When a (10-10) slab of hexagonal Sr2Au3Ga6 in P-62m, hexagonal (film 6.8 angstroms in thickness) is calculated with HSE06 hybrid DFT, the calculated energy band gap is 0.00 eV.
When a 2D sheet of 1T-niobium ditelluride (4 ML) is calculated with HSE06+D3(BJ), the calculated energy band gap is 0.00 eV. In the lab, bulk NbTe2 (phase not stated) shows a band gap of 0 eV (metallic, no gap).
We ran HSEsol on orthorhombic Ga3NPAs in Imm2, orthorhombic and found that its calculated energy band gap is 0.50 eV.
When the (001) surface of Ca4Mg in P-421c (15.4 Å film) is calculated with DFT-LDA, the calculated energy band gap is 0.00 eV.
We ran HSE06 hybrid DFT on a (110) slab of tetragonal TaMn4Al3 in P4/mmm, tetragonal (film 6.3 angstroms in thickness) and found that its calculated energy band gap is 0.00 eV.
We ran DFT (PBEsol) on monoclinic ordered RuNi3Si0.5Ge1.5 in Pm, monoclinic and found that its calculated energy band gap is 0.00 eV.
When a (10-11) slab of rhombohedral Au4Zn in R-3m, rhombohedral (film 10.0 angstroms in thickness) is calculated with r2SCAN+SOC, the calculated energy band gap is 0.00 eV.
We ran r2SCAN+SOC on the (110) surface of LaYAgZn in F-43m (7.7 Å film) and found that its calculated energy band gap is 0.00 eV.
We ran DD-r2SCANH+SOC on tetragonal Hf2FePtSb2 in I-42d, tetragonal and found that its calculated energy band gap is 1.56 eV.
We ran DFT (PBEsol) on a (010) slab of orthorhombic MgCdZnTe3 in Imm2, orthorhombic (film 8.9 angstroms in thickness) and found that its calculated energy band gap is 1.81 eV.
When a (11-20) slab of hexagonal RbScTe2 in P63/mmc, hexagonal (film 8.5 angstroms in thickness) is calculated with HISS+SOC, the calculated energy band gap is 2.42 eV.
When the (001) surface of NbCo in Pnma (10.0 Å film) is calculated with HSE06 hybrid DFT, the calculated energy band gap is 0.00 eV.